HSE06-D3(BJ)//r²SCAN+rVV10 gives the reaction Hf(NEtMe)4 → HfC12H32N4(H)* (in which the surface's O-H bond parts, with what it took from the surface in brackets; Hf(NEtMe)4 = tetrakis(ethylmethylamido)hafnium) on a-HfO₂ (6.7 OH/nm²) (supercell area of 1.19 nm²) (remark: r2SCAN+rVV10 missed its lab check on barriers; crowded by its periodic images; includes a rearrangement of the surface; one patch of a glass that a learned potential made) a barrier height measured from the adsorbed state of 0.50 eV.